Relaxed structures from a DFT study of the reaction Si-O + NH3 → Si-NH2 + H-O of one molecule with one Si-O bond in amorphous Zn2SiO4

They can include metastable forms, forms that only their symmetry keeps from distorting, and reference structures, such as a clean host or a free molecule. Many lattices were held, and may come from another functional. Learned potentials proposed many of the starting structures, and made any amorphous part.

A cell of the film with the gas or its products, at a minimum along the reaction's path (3 H, 1 N, 64 O, 16 Si and 32 Zn atoms), relaxed in r2SCAN+rVV10:
116
Lattice="11.0656 0.1353 -0.1049 0.1391 10.9908 -0.0523 -0.1065 -0.0518 11.2857" pbc="T T T"
Zn 9.045 7.985 -0.101
Si 0.863 6.171 -0.026
O 11.032 7.67 0.122
O 10.07 10.487 0.114
O 2.418 6.505 0.384
O 4.573 8.022 0.396
Zn 0.798 9.583 0.36
O 6.296 2.341 0.626
O 0.214 4.876 0.706
O 7.702 6.706 0.679
O 8.662 3.651 0.776
Zn 6.475 8.199 1.169
O 8.078 9.345 1.201
O 3.426 1.455 1.261
Zn 1.942 2.732 1.502
Si 9.189 10.521 1.505
Zn 7.742 5.061 1.823
O 8.382 0.926 1.946
O 1.758 9.185 2.03
Zn 3.529 8.329 2.058
H 8.991 8.373 2.335
O 3.005 4.324 2.418
Zn 0.514 7.81 2.383
Zn 6.85 1.934 2.469
Zn 10.73 4.709 2.534
O 4.703 10.367 2.512
Si 3.812 0.83 2.714
H 9.405 6.817 2.653
N 9.726 7.78 2.725
O 10.198 10.217 2.742
O 6.118 4.916 2.757
O 0.671 2.947 2.947
O 5.581 8.12 2.907
O 0.931 6.036 2.999
Zn 4.68 3.805 3.242
O 9.046 5.252 3.323
O 4.97 1.808 3.358
Si 2.431 5.521 3.379
O 3.358 6.872 3.408
Zn 0.939 10.528 3.506
O 2.527 0.639 3.644
H 9.77 8.002 3.717
Si 5.55 9.552 3.699
Zn 5.982 6.434 3.876
Zn 8.946 0.664 3.976
O 6.991 10.154 3.983
O 7.576 2.192 4.248
O 10.786 1.177 4.384
O 7.692 7.281 4.446
Si 0.452 2.46 4.516
Si 8.743 6.091 4.727
O 2.262 5.005 4.909
O 10.593 3.79 5.033
O 4.65 9.356 5.062
Zn 3.727 7.58 5.244
Zn 5.849 2.047 5.265
Zn 8.723 3.292 5.3
O 4.791 3.672 5.293
O 10.116 6.803 5.305
Zn 7.825 9.061 5.33
O 1.511 9.86 5.309
Zn 0.479 5.413 5.526
O 1.703 2.281 5.561
Zn 2.493 0.508 5.714
O 5.15 6.301 5.668
O 9 10.729 5.726
O 8.142 5.062 5.801
O 6.332 0.604 6.418
Zn 2.475 3.71 6.443
Si 5.009 4.861 6.398
O 2.148 7.437 6.381
Si 1.662 8.98 6.66
Si 7.891 0.644 6.787
O 8.497 2.163 6.902
Zn 5.015 10.269 6.899
O 3.843 1.1 7.062
Zn 9.912 7.622 7.113
O 8.101 8.308 7.093
O 6.155 4.404 7.439
O 0.938 4.885 7.396
O 3.677 4.866 7.417
O 0.213 8.835 7.444
O 2.809 9.742 7.496
Zn 10.288 10.578 7.473
Zn 7.757 5.48 7.668
Zn 2.482 6.33 7.996
O 8.407 10.903 8.114
O 9.645 6.015 8.157
O 5.78 9.127 8.182
Si 10.93 5.099 8.514
Si 7.15 8.358 8.455
Zn 9.292 2.279 8.625
Si 3.594 1.33 8.657
O 6.88 6.779 8.807
O 10.653 0.839 8.929
O 1.997 1.579 8.879
Zn 5.123 4.225 9.104
O 10.385 3.749 9.192
O 4.327 2.569 9.404
O 3.115 7.535 9.413
Zn 3.28 9.489 9.373
O 4.15 0.138 9.654
O 0.83 5.796 9.665
O 8.053 8.877 9.748
Si 0.945 0.908 9.928
O 6.951 4.072 10.042
Zn 8.616 10.784 10.004
O 8.231 1.758 10.209
O 1.663 10.424 10.304
O 4.625 5.588 10.468
Zn 6.604 5.941 10.509
Si 3.676 6.845 10.785
Si 7.447 2.903 11.045
Zn 4.62 1.506 11.081
Zn 10.305 3.339 11.148
O 0.698 1.903 11.231

A cell of the film with the gas or its products, at a minimum along the reaction's path (3 H, 1 N, 64 O, 16 Si and 32 Zn atoms), relaxed in r2SCAN+rVV10:
116
Lattice="11.0656 0.1353 -0.1049 0.1391 10.9908 -0.0523 -0.1065 -0.0518 11.2857" pbc="T T T"
Zn 5.052 1.188 -0.011
O 7.017 10.766 -0.035
O 0.859 1.882 0.194
Si 0.797 6.085 0.159
O 9.706 9.916 0.285
O 2.383 6.378 0.408
O 7.675 6.827 0.473
O 4.452 7.913 0.512
O 6.329 2.544 0.648
O 10.972 7.51 0.573
O 8.698 3.645 0.667
Zn 0.582 9.424 0.663
O 0.364 4.663 0.783
Si 8.318 10.529 0.909
Zn 6.256 8.062 1.238
O 3.54 1.36 1.33
Zn 2.126 2.744 1.522
Zn 7.872 5.218 1.65
N 7.734 9.197 1.888
O 8.456 0.76 1.987
Zn 3.407 8.293 2.175
H 8.368 8.497 2.277
O 1.634 9.1 2.276
Zn 7.076 2.181 2.363
O 3.155 4.371 2.465
Zn 10.85 4.564 2.581
H 9.9 9.618 2.599
H 7.357 9.658 2.748
O 4.605 10.266 2.674
Si 3.876 0.814 2.829
O 6.323 4.971 2.754
O 0.962 2.954 3.04
O 9.264 5.483 3.012
O 0.98 5.958 2.992
Zn 0.329 7.693 2.954
Zn 4.87 3.83 3.13
O 5.475 8.043 3.139
O 5.103 1.801 3.336
Si 2.47 5.488 3.449
O 10.257 9.257 3.426
O 3.28 6.892 3.556
Zn 1.091 10.37 3.706
O 2.652 0.687 3.854
Zn 9.009 0.794 3.868
Si 5.408 9.478 3.903
Zn 6.213 6.425 3.992
O 10.898 1.075 4.068
O 7.704 2.326 4.149
O 7.973 7.444 4.089
O 6.796 10.198 4.169
Si 8.963 6.222 4.438
Si 0.553 2.345 4.501
O 10.614 3.686 4.915
O 2.286 4.934 4.971
Zn 8.245 9.139 5.016
Zn 5.986 2.002 5.141
O 10.358 6.754 5.132
O 4.804 3.622 5.281
O 4.58 9.344 5.315
Zn 8.733 3.419 5.356
Zn 3.715 7.517 5.37
O 8.166 5.251 5.479
O 1.51 9.828 5.529
O 9.027 10.837 5.497
Zn 0.508 5.174 5.708
O 5.229 6.264 5.693
O 1.608 2.161 5.75
Zn 2.5 0.406 5.952
Zn 2.825 3.501 6.209
Si 5.104 4.808 6.394
O 6.514 0.814 6.525
O 2.182 7.46 6.544
Si 8.138 0.705 6.692
O 8.187 8.225 6.773
O 8.79 2.197 6.852
Zn 10.008 7.517 6.939
Si 1.593 8.963 6.899
Zn 5.301 10.375 6.899
O 3.891 0.98 7.241
O 6.295 4.309 7.354
O 3.793 4.751 7.435
Zn 7.784 5.486 7.466
O 1.021 4.913 7.592
O 0.15 8.718 7.658
O 2.623 9.787 7.802
O 9.622 5.847 7.916
Zn 2.53 6.21 8.011
O 8.569 10.976 8.055
Si 7.473 8.336 8.235
O 6.324 9.492 8.302
Si 10.882 5.083 8.593
O 6.839 6.874 8.562
Zn 9.447 2.072 8.683
Zn 10.11 9.976 8.714
Si 3.684 1.158 8.862
Zn 5.156 4.071 9.085
O 2.12 1.419 9.229
O 10.419 3.683 9.236
O 10.708 0.688 9.316
O 8.716 8.59 9.31
Zn 7.166 11.023 9.398
O 4.59 2.334 9.509
O 3.083 7.44 9.463
Zn 3.111 9.407 9.612
O 4.384 10.902 9.743
O 0.446 5.945 9.837
O 7.985 1.83 9.993
O 6.952 4.241 9.988
Si 1.018 0.778 10.246
Zn 6.539 6.096 10.291
O 4.622 5.543 10.439
O 1.625 10.27 10.703
Si 3.618 6.735 10.833
Si 7.421 3.019 10.925
Zn 9.068 7.867 11.07
Zn 10.369 3.253 11.165

A cell of the film after the reaction (3 H, 1 N, 64 O, 16 Si and 32 Zn atoms), relaxed in r2SCAN+rVV10:
116
Lattice="11.0656 0.1353 -0.1049 0.1391 10.9908 -0.0523 -0.1065 -0.0518 11.2857" pbc="T T T"
Zn 4.658 1.692 -0.043
O 0.827 1.912 0.03
Zn 9.116 7.832 0.031
O 9.933 10.325 0.028
Si 0.839 5.995 0.091
O 4.309 8.169 0.188
O 7.154 10.128 0.16
O 2.405 6.377 0.374
O 7.45 6.855 0.532
O 10.975 7.373 0.498
O 6.25 2.461 0.735
O 8.643 3.64 0.657
Zn 0.663 9.847 0.655
O 0.455 4.562 0.769
Zn 6.22 8.426 0.78
Si 8.581 10.397 0.965
O 3.348 1.488 1.359
Zn 1.936 2.902 1.473
Zn 7.768 5.221 1.677
N 8.763 8.884 1.817
O 8.426 0.678 2.007
Zn 3.451 8.382 2.012
O 1.695 9.251 2.125
H 7.991 8.507 2.372
Zn 6.924 1.893 2.453
O 3.1 4.353 2.486
Zn 0.47 7.732 2.512
H 9.508 8.95 2.536
O 4.551 10.33 2.533
Zn 10.757 4.638 2.568
O 6.235 4.923 2.747
O 5.607 8.162 2.707
Si 3.761 0.839 2.8
O 0.767 2.946 3.001
O 9.19 5.584 3.012
O 0.961 5.979 2.956
Zn 4.81 3.786 3.191
O 5.002 1.764 3.361
Si 2.46 5.547 3.399
O 3.334 6.94 3.393
Si 5.519 9.525 3.635
O 10.694 9.037 3.697
O 2.566 0.646 3.84
Zn 6.061 6.516 3.755
Zn 1.061 10.335 3.838
O 6.918 10.226 3.865
Zn 8.874 0.634 3.956
O 10.78 1.048 4.124
O 7.58 2.189 4.228
O 7.817 7.444 4.188
Si 0.397 2.353 4.477
Si 8.857 6.242 4.48
H 10.615 8.475 4.491
O 10.473 3.691 4.922
O 2.248 5.077 4.948
O 4.753 9.242 5.075
O 10.227 6.814 5.217
Zn 7.914 9.115 5.169
Zn 5.868 1.894 5.254
O 4.758 3.581 5.277
Zn 3.697 7.552 5.259
Zn 8.604 3.32 5.399
O 8.132 5.188 5.48
O 5.185 6.253 5.533
Zn 0.403 5.212 5.607
O 8.958 10.69 5.618
O 1.539 2.273 5.658
O 1.578 10.027 5.722
Zn 2.521 0.617 5.896
Zn 2.67 3.639 6.231
Si 5.076 4.831 6.304
O 2.169 7.533 6.438
O 6.38 0.511 6.495
Si 7.995 0.536 6.797
O 8.542 2.081 6.915
O 8.185 8.23 6.911
Si 1.741 9.034 6.99
Zn 5.066 10.135 6.979
Zn 10.078 7.658 7.069
O 3.919 1.124 7.159
O 6.254 4.372 7.309
O 3.765 4.833 7.357
Zn 7.796 5.533 7.409
O 0.973 4.836 7.484
O 0.32 8.801 7.824
O 3.064 9.65 7.751
O 9.643 5.908 7.912
Zn 2.432 6.227 7.888
O 8.393 10.877 8.21
Si 7.459 8.274 8.378
Si 10.85 5.017 8.52
O 6.212 9.336 8.453
O 6.852 6.783 8.611
Zn 9.247 1.984 8.736
Si 3.688 1.299 8.758
O 2.093 1.42 9.012
Zn 5.117 4.223 8.985
Zn 9.998 9.968 8.999
O 10.703 0.726 9.123
O 10.269 3.648 9.153
O 2.929 7.424 9.335
O 4.324 2.597 9.5
O 8.696 8.48 9.477
Zn 6.896 10.895 9.605
O 4.398 0.143 9.748
Zn 3.285 9.454 9.682
O 0.536 5.765 9.781
O 6.847 4.115 10.02
Si 0.996 0.842 10.058
O 7.825 1.659 10.134
Zn 6.538 5.995 10.324
O 4.589 5.621 10.389
O 1.716 10.377 10.529
Si 3.544 6.796 10.688
Si 7.335 2.937 11.001
Zn 10.299 3.263 11.101

A cell of the film with the gas or its products, at a minimum along the reaction's path (3 H, 1 N, 64 O, 16 Si and 32 Zn atoms), relaxed in r2SCAN+rVV10:
116
Lattice="11.0656 0.1353 -0.1049 0.1391 10.9908 -0.0523 -0.1065 -0.0518 11.2857" pbc="T T T"
Si 0.803 6.037 0.103
O 2.39 6.347 0.331
O 9.958 10.032 0.299
O 4.471 7.879 0.405
O 7.616 6.617 0.468
O 10.904 7.417 0.473
Zn 0.774 9.25 0.468
O 6.371 2.066 0.632
O 8.635 3.589 0.808
O 0.436 4.579 0.766
O 7.731 9.232 1.103
Zn 6.32 7.956 1.155
H 10.728 0.489 1.277
H 1.276 0.573 1.329
O 3.316 1.595 1.307
Zn 1.948 3.065 1.408
Zn 7.779 5.115 1.73
Si 9.015 9.987 1.696
N 0.482 0.507 1.966
Zn 3.434 8.141 2.084
O 8.587 0.535 2.183
O 1.68 8.911 2.165
H 0.365 1.449 2.356
Zn 6.92 1.525 2.453
O 3.035 4.4 2.458
O 4.627 10.488 2.465
Zn 10.771 4.675 2.587
Si 3.798 0.969 2.742
O 6.152 5.117 2.676
Zn 0.118 7.761 2.741
O 5.452 8.192 2.909
O 9.879 9.263 2.879
O 9.195 5.601 3.012
O 0.936 6.062 2.979
O 0.756 2.981 3.082
Zn 4.798 3.914 3.112
O 5.049 1.92 3.249
Si 2.406 5.537 3.457
O 3.395 6.816 3.543
Zn 1.12 10.434 3.51
Si 5.456 9.653 3.638
O 2.639 0.783 3.814
Zn 6.038 6.553 3.899
O 6.877 10.325 3.888
Zn 9.014 0.821 4.064
O 7.629 2.286 4.141
O 7.787 7.513 4.145
Si 8.844 6.337 4.425
O 10.824 1.167 4.45
Si 0.448 2.475 4.639
O 2.163 4.963 4.95
Zn 5.877 2.132 5.124
O 10.532 3.823 5.056
O 10.226 6.937 5.092
Zn 7.959 9.199 5.066
O 4.631 9.449 5.057
O 4.815 3.761 5.202
Zn 8.627 3.451 5.286
Zn 3.796 7.665 5.284
O 1.538 9.885 5.325
O 8.119 5.298 5.455
Zn 0.413 5.406 5.629
O 5.246 6.377 5.703
O 8.956 10.821 5.724
Zn 2.503 0.538 5.803
O 1.611 2.29 5.773
O 6.305 0.743 6.343
Si 5.071 4.898 6.346
O 2.173 7.457 6.354
Zn 2.539 3.725 6.453
Si 1.66 8.985 6.664
Si 7.842 0.754 6.775
O 8.485 2.262 6.869
Zn 9.915 7.629 6.946
O 8.136 8.381 6.909
Zn 5.103 10.325 6.878
O 3.865 1.07 7.133
O 6.237 4.378 7.35
O 3.762 4.873 7.386
Zn 7.752 5.594 7.366
O 0.191 8.826 7.404
O 1.016 4.953 7.506
Zn 10.14 10.476 7.456
O 2.772 9.725 7.555
O 9.639 5.946 7.853
Zn 2.527 6.335 7.93
O 5.883 9.191 8.147
O 8.302 11.027 8.122
Si 7.255 8.395 8.325
Si 10.868 5.125 8.509
Zn 9.297 2.22 8.604
O 6.945 6.805 8.639
Si 3.519 1.237 8.711
O 1.9 1.339 8.815
O 10.541 0.652 9.011
Zn 5.13 4.058 9.005
O 10.303 3.761 9.143
O 3.038 7.482 9.405
Zn 3.172 9.443 9.433
O 4.151 2.533 9.471
O 8.289 8.83 9.554
O 4.076 0.076 9.744
O 0.493 5.882 9.785
Si 0.875 0.771 9.94
Zn 8.788 10.723 10.033
O 6.859 3.892 10.066
O 8.402 1.708 10.311
O 4.604 5.523 10.321
Zn 6.591 5.848 10.263
O 1.549 10.305 10.449
Si 3.624 6.728 10.736
Zn 4.562 1.454 11.141
O 0.687 1.921 11.091
Si 7.453 2.784 11.081
Zn 10.237 3.262 11.084
Zn 8.847 7.882 11.156

A cell of the film with the gas or its products, at a minimum along the reaction's path (3 H, 1 N, 64 O, 16 Si and 32 Zn atoms), relaxed in r2SCAN+rVV10:
116
Lattice="11.0656 0.1353 -0.1049 0.1391 10.9908 -0.0523 -0.1065 -0.0518 11.2857" pbc="T T T"
Si 0.891 6.08 0.097
H 10.639 1.021 0.245
O 4.553 8.056 0.329
O 2.432 6.561 0.38
O 10.832 7.292 0.413
O 7.694 6.814 0.585
O 6.363 2.268 0.74
Zn 1.31 10.12 0.713
O 8.777 3.508 0.792
O 0.583 4.649 0.823
O 7.741 9.951 0.783
Zn 6.522 8.416 0.98
N 10.693 0.453 1.09
Si 9.354 10.332 1.185
O 3.45 1.545 1.339
Zn 2.088 3.051 1.423
Zn 7.87 5.183 1.745
H 10.88 1.093 1.87
H 9.023 1.617 1.883
O 8.508 0.824 2.121
Zn 3.543 8.232 2.052
O 1.761 9.092 2.227
Zn 0.121 7.854 2.38
O 9.877 9.388 2.418
O 3.092 4.477 2.499
O 4.689 10.421 2.46
Zn 6.775 1.819 2.588
Zn 10.903 4.718 2.62
Si 3.798 0.87 2.788
O 6.268 4.907 2.752
O 5.658 8.179 2.775
O 0.824 2.913 2.944
O 0.972 6.206 2.983
O 9.254 5.521 3.097
Zn 4.782 3.849 3.235
Si 2.439 5.654 3.447
O 4.968 1.82 3.457
O 3.457 6.926 3.54
Si 5.572 9.591 3.592
Zn 1.109 10.35 3.642
O 2.576 0.593 3.777
Zn 6.019 6.492 3.786
O 6.971 10.277 3.915
O 10.786 1.032 4.039
Zn 8.848 0.553 4.114
O 7.778 7.35 4.242
O 7.578 2.154 4.323
Si 0.462 2.318 4.435
Si 8.869 6.204 4.535
O 10.553 3.657 4.895
O 2.168 5.044 4.934
O 4.724 9.358 4.992
Zn 7.898 9.028 5.143
O 4.723 3.623 5.298
O 10.19 6.871 5.259
Zn 5.904 1.99 5.448
Zn 8.712 3.249 5.425
Zn 3.798 7.631 5.393
O 1.306 9.827 5.469
O 1.593 2.165 5.627
O 8.241 5.119 5.584
Zn 0.366 5.268 5.619
O 5.234 6.259 5.636
O 9.069 10.495 5.68
Zn 2.407 0.417 5.987
Zn 2.698 3.594 6.159
Si 5.067 4.828 6.379
O 2.216 7.535 6.51
O 6.62 0.564 6.6
Zn 5.277 10.312 6.679
Si 1.535 8.997 6.839
Si 8.222 0.416 6.895
O 8.832 1.946 6.912
O 4.082 1.083 6.997
Zn 9.782 7.752 7.022
O 7.864 8.219 7.005
O 6.26 4.229 7.304
O 3.734 4.808 7.391
O 0.862 4.941 7.471
Zn 7.785 5.472 7.467
O 2.619 9.949 7.576
O 0.171 8.736 7.751
O 5.429 8.89 7.938
Zn 2.441 6.222 7.962
O 9.555 6.114 8.141
Si 6.824 8.134 8.287
O 8.68 10.725 8.274
Si 3.875 1.296 8.619
Si 10.82 5.176 8.559
O 6.592 6.544 8.594
Zn 9.378 2.095 8.748
O 2.28 1.61 8.782
Zn 10.466 10.084 8.98
Zn 5.218 4.238 9.065
Zn 3.682 9.359 9.123
O 10.883 0.931 9.161
O 10.207 3.819 9.192
O 3.13 7.473 9.339
O 4.609 2.502 9.416
O 4.413 0.081 9.605
O 7.476 8.66 9.69
O 0.698 5.796 9.774
Si 1.271 1.057 9.929
Zn 7.838 10.579 10.092
O 8.111 1.607 10.232
O 6.973 4.063 10.156
O 1.953 10.589 10.394
O 4.614 5.561 10.473
Zn 6.586 5.97 10.466
Si 3.672 6.845 10.742
O 9.765 9.695 10.866
Zn 8.952 7.875 10.967
O 1.041 2.188 11.103
Si 7.467 2.84 11.087
Zn 10.438 3.419 11.093
Zn 4.658 1.461 11.151

A cell of the film after the reaction (3 H, 1 N, 64 O, 16 Si and 32 Zn atoms), relaxed in r2SCAN+rVV10:
116
Lattice="11.0656 0.1353 -0.1049 0.1391 10.9908 -0.0523 -0.1065 -0.0518 11.2857" pbc="T T T"
Si 1 6.038 0.085
Zn 9.307 7.811 0.208
O 4.513 8.066 0.23
H 10.717 0.891 0.309
O 2.57 6.383 0.333
O 7.727 6.841 0.54
O 0.086 7.262 0.578
Zn 6.468 8.531 0.584
O 6.473 2.2 0.774
O 8.83 3.539 0.817
O 0.59 4.64 0.816
Zn 1.423 9.999 0.796
O 7.607 10.148 0.758
N 10.714 0.223 1.081
Si 9.273 10.27 1.1
O 3.551 1.698 1.191
Zn 2.068 3.031 1.426
Zn 7.873 5.172 1.727
H 10.892 0.785 1.924
H 9.094 1.56 1.911
Zn 3.614 8.114 2.019
O 9.668 9.046 2.122
O 8.646 0.741 2.196
O 4.645 10.49 2.318
O 1.86 9.045 2.365
O 3.126 4.426 2.528
Zn 0.229 7.87 2.51
Si 3.815 0.97 2.626
Zn 6.796 1.328 2.581
Zn 10.898 4.756 2.612
O 5.66 8.235 2.617
O 6.262 5.013 2.687
O 0.813 2.973 2.946
O 1.035 6.184 3.035
Zn 4.896 3.818 3.102
O 9.267 5.623 3.051
O 5.023 1.825 3.363
Si 5.519 9.634 3.435
O 2.5 0.825 3.48
Si 2.502 5.605 3.48
O 3.545 6.864 3.558
Zn 5.967 6.581 3.712
Zn 1.443 10.385 3.794
O 6.884 10.392 3.794
O 10.89 1.013 4.035
Zn 9.002 0.712 4.21
O 7.64 2.166 4.266
O 7.739 7.412 4.261
Si 0.51 2.324 4.421
Si 8.848 6.264 4.501
O 4.675 9.39 4.835
O 10.575 3.636 4.916
O 2.197 5.016 4.969
Zn 7.82 9.118 5.077
O 4.798 3.618 5.248
Zn 5.976 2.01 5.325
O 10.173 6.895 5.251
Zn 8.715 3.284 5.42
Zn 3.869 7.659 5.438
O 8.224 5.147 5.52
O 1.618 2.142 5.647
Zn 0.369 5.273 5.608
O 5.277 6.261 5.623
O 1.225 9.908 5.601
O 9.006 10.523 5.662
Zn 2.842 3.518 6.04
Si 5.115 4.824 6.346
O 2.221 7.566 6.48
Zn 5.176 10.361 6.528
Zn 2.027 0.534 6.613
O 6.558 0.587 6.557
Si 8.155 0.437 6.889
O 8.804 1.953 6.908
Si 1.449 8.951 6.894
O 3.99 1.033 7.034
Zn 9.639 7.741 7.016
O 7.77 8.371 7.039
O 6.303 4.23 7.288
O 3.78 4.766 7.349
Zn 7.778 5.5 7.415
O 0.858 4.982 7.463
O 5.19 8.782 7.628
O 0.073 8.643 7.754
O 2.417 9.924 7.764
Zn 2.467 6.17 7.872
O 9.522 6.076 8.112
Si 6.614 8.207 8.222
O 8.616 10.756 8.269
Si 10.81 5.176 8.544
O 6.607 6.599 8.539
Si 3.904 1.259 8.654
Zn 9.444 2.033 8.737
O 2.29 1.553 8.839
Zn 5.282 4.213 9.044
Zn 10.358 9.994 8.988
O 10.936 0.803 9.107
Zn 3.717 9.304 9.106
O 10.253 3.782 9.154
O 3.147 7.389 9.274
O 4.656 2.481 9.387
O 4.462 0.034 9.595
O 6.841 8.88 9.691
O 0.646 5.8 9.783
Si 1.27 0.963 9.982
Zn 7.702 10.597 10.039
O 7.023 4.027 10.173
O 8.229 1.608 10.272
O 4.746 5.554 10.416
Zn 6.726 5.962 10.372
O 2.02 10.551 10.495
Si 3.737 6.782 10.663
O 9.547 9.582 10.764
Zn 4.806 1.475 11.11
O 0.96 2.093 11.137
Si 7.543 2.821 11.121
Zn 10.441 3.41 11.068

A cell of the film after the gas was taken out (64 O, 16 Si and 32 Zn atoms), relaxed in r2SCAN+rVV10:
112
Lattice="11.0656 0.1353 -0.1049 0.1391 10.9908 -0.0523 -0.1065 -0.0518 11.2857" pbc="T T T"
Zn 8.967 7.897 -0.076
O 0.742 1.817 -0.008
Si 0.792 6.091 0.05
O 2.373 6.42 0.331
O 10.057 10.268 0.342
O 10.917 7.506 0.416
O 4.491 7.92 0.416
O 7.579 6.617 0.509
Zn 0.791 9.407 0.482
O 6.374 2.103 0.601
O 0.327 4.659 0.67
O 8.607 3.623 0.849
O 3.393 1.5 1.228
Zn 6.372 8.014 1.205
O 7.946 9.139 1.22
Zn 1.902 2.793 1.429
Si 9.137 10.106 1.71
Zn 7.743 5.124 1.775
Zn 3.442 8.241 2.073
O 8.489 0.573 2.225
O 1.683 9.082 2.172
Zn 6.894 1.67 2.44
O 2.988 4.349 2.407
Zn 10.734 4.699 2.463
O 4.666 10.415 2.485
Si 3.789 0.883 2.682
Zn 0.162 7.791 2.676
O 6.16 5.031 2.787
O 0.675 2.964 2.919
O 0.908 6.079 2.889
O 10.115 9.466 2.88
O 9.19 5.635 3.022
O 5.504 8.157 2.955
Zn 4.723 3.885 3.128
O 4.979 1.868 3.276
Si 2.373 5.533 3.365
O 3.34 6.838 3.454
Zn 0.995 10.407 3.515
O 2.536 0.698 3.653
Si 5.474 9.612 3.7
Zn 6.11 6.532 3.934
O 6.873 10.288 4.023
Zn 8.914 0.791 4.109
O 10.814 1.066 4.142
O 7.547 2.271 4.192
O 7.84 7.544 4.221
Si 0.403 2.397 4.434
Si 8.879 6.341 4.456
O 10.466 3.692 4.935
O 2.135 4.975 4.871
O 10.28 6.88 5.127
O 4.576 9.422 5.071
Zn 5.798 2.061 5.157
O 4.739 3.713 5.235
Zn 3.743 7.611 5.229
Zn 7.918 9.197 5.231
Zn 8.565 3.447 5.296
O 1.512 9.894 5.361
O 8.135 5.306 5.48
O 1.569 2.258 5.577
Zn 0.371 5.238 5.594
Zn 2.481 0.526 5.696
O 5.204 6.35 5.672
O 8.949 10.874 5.796
Zn 2.601 3.651 6.273
Si 5.034 4.887 6.346
O 6.261 0.741 6.446
O 2.177 7.457 6.372
Si 1.69 8.99 6.69
Si 7.808 0.784 6.854
O 8.441 2.299 6.921
Zn 5.005 10.293 6.924
Zn 10.018 7.566 6.979
O 8.268 8.419 7.014
O 3.754 1.148 7.07
O 6.215 4.41 7.347
O 3.715 4.841 7.362
Zn 7.756 5.584 7.402
O 0.999 4.885 7.457
O 0.236 8.827 7.465
O 2.852 9.724 7.533
Zn 10.104 10.42 7.525
O 9.645 5.893 7.884
Zn 2.493 6.293 7.932
O 5.945 9.194 8.131
O 8.16 0.063 8.244
Si 7.313 8.422 8.389
Si 10.905 5.09 8.508
Zn 9.358 2.236 8.601
Si 3.485 1.284 8.672
O 7.004 6.827 8.677
O 1.881 1.412 8.912
Zn 5.119 4.103 9.011
O 10.558 0.638 9.057
O 10.4 3.727 9.19
O 4.171 2.553 9.428
O 3.084 7.479 9.383
Zn 3.223 9.436 9.421
O 4.108 0.097 9.639
O 0.564 5.925 9.713
O 8.291 8.875 9.656
Si 0.883 0.746 10.011
O 6.87 3.935 10.049
Zn 8.857 10.788 10.081
O 8.457 1.79 10.327
Zn 6.573 5.88 10.286
O 4.601 5.536 10.361
O 1.619 10.272 10.401
Si 3.629 6.762 10.749
Zn 4.606 1.453 11.063
Si 7.464 2.84 11.075
Zn 10.235 3.193 11.139

A cell of the film with the gas or its products, at a minimum along the reaction's path (3 H, 1 N, 64 O, 16 Si and 32 Zn atoms), relaxed in r2SCAN+rVV10:
116
Lattice="10.7586 0.0829 0.1027 0.0851 10.853 0.1202 0.1073 0.1251 11.2043" pbc="T T T"
H 1.146 4.808 0.143
O 3.002 9.318 0.201
O 0.224 7.951 0.339
H 1.719 6.269 0.408
O 5.56 8.005 0.511
Zn 2.291 2.225 0.553
O 8.307 3.091 0.637
Zn 3.718 7.511 0.726
Zn 5.543 1.178 0.954
Zn 7.2 7.04 1.019
O 4.456 4.962 1.166
Si 8.536 10.094 1.302
O 7.437 0.514 1.381
O 1.97 0.58 1.542
O 2.056 3.838 1.619
Si 3.052 10.167 1.604
O 2.495 6.523 1.848
O 4.626 10.549 1.834
O 9.871 4.551 1.985
O 7.732 8.828 2.024
Si 3.131 5.009 2.122
Zn 0.945 7.94 2.147
Si 8.81 3.317 2.175
Zn 5.77 9.085 2.218
Zn 5.903 4.162 2.324
O 9.831 10.223 2.254
O 5.116 2.378 2.45
O 6.735 5.929 2.511
Zn 0.372 0.504 2.567
O 2.503 9.083 2.696
O 9.796 2.107 2.8
Zn 0.587 3.603 2.835
Zn 8.023 1.117 3.211
O 7.542 3.232 3.177
O 5.225 7.835 3.623
O 3.429 4.811 3.662
Zn 8.847 8.754 3.737
Si 5.01 1.691 3.902
Si 6.378 6.698 3.916
O 10.647 8.062 3.855
O 3.565 1.027 4.045
O 6.221 0.533 4.086
Zn 3.362 8.092 4.179
O 1.135 0.359 4.385
O 7.761 7.338 4.517
O 0.576 3.807 4.681
O 8.56 10.502 4.819
O 5.887 5.591 4.969
Si 2.605 0.224 5.095
O 5.28 2.698 5.126
Zn 2.108 5.031 5.053
O 1.957 7.038 5.056
Si 0.494 7.748 5.254
O 3.284 9.583 5.43
Zn 6.804 3.823 5.463
O 8.714 4.206 5.561
Si 7.072 10.708 5.562
Zn 10.391 10.954 5.628
Si 10.177 3.525 5.879
Zn 8.516 6.192 5.865
O 9.924 1.924 6.142
O 0.366 9.139 6.12
O 6.334 9.431 6.101
O 10.335 6.768 6.161
Zn 4.589 5.635 6.439
O 2.776 0.965 6.535
Zn 3.927 2.599 6.53
O 3.126 4.337 6.518
O 7.126 1.002 6.593
Zn 4.585 9.143 6.807
O 10.776 4.233 7.236
O 5.877 4.442 7.262
O 4.044 7.306 7.281
Zn 8.771 1.298 7.627
O 8.078 5.925 7.762
Zn 10.803 6.166 7.928
Zn 5.864 0.54 8.049
Zn 0.207 9.143 8.072
Zn 2.236 4.079 8.216
O 4.69 2.055 8.271
O 9.271 10.214 8.275
Si 6.963 4.843 8.354
O 1.948 6.025 8.381
Zn 2.862 0.459 8.52
Si 2.966 7.296 8.51
O 1.615 2.341 8.594
Zn 9.566 3.854 8.632
O 2.068 8.643 8.641
O 4.576 10.072 8.576
O 7.717 3.438 8.7
O 9.741 1.953 9.219
O 10.274 7.637 9.206
O 7.213 8.802 9.345
O 7.244 0.566 9.446
Zn 8.038 7.072 9.368
Si 8.229 10.056 9.517
O 1.07 10.916 9.546
Si 0.541 1.633 9.556
O 3.654 3.993 9.741
O 6.485 5.647 9.688
Si 4.421 2.556 9.794
O 10.114 5.253 9.835
O 3.856 7.141 9.901
Zn 5.259 8.855 9.921
H 1.664 5.821 10.016
Zn 7.655 2.295 10.331
Zn 4.765 5.403 10.443
O 3.505 1.411 10.495
Zn 1.422 9.281 10.489
O 5.75 2.63 10.746
Si 10.383 6.898 10.703
O 0.567 2.36 11.032
N 1.226 5.882 10.958
O 9.004 9.978 10.952
Zn 10.121 3.978 11.24
O 8.839 6.85 11.23
